DFT results

When the band of the C-C stretch of CH bonded to two C and Mo (mixed with the bend of CH bonded to two C and Mo; the highest in wavenumber of 3 such; one mode per cell) at the reacting site after the step C5H5* → C5H4* + H* (earlier: Cp is adsorbed alone) on bare molybdenum (110) substrate (1.1 nm² per periodic cell) is calculated with PBEsol (remark: the product may have lower forms), the mean internuclear distance r of the bonds taking part in the stretch is 1.441 Å.
When the band of the Ge-Si stretch of SiH2 bonded to Cl and Ge (one mode per cell) at the reacting site after the step SiH3Cl(g) → SiH2Cl* + H* (at neighbouring atoms of two dimers in one row (bare Si and bare Ge)) on clean Si(001)-2×1 (2.4 nm² cell) is calculated with rev-vdW-DF2 (remark: the product may have lower forms), the vibrational frequency in the harmonic approximation is 340 cm-1.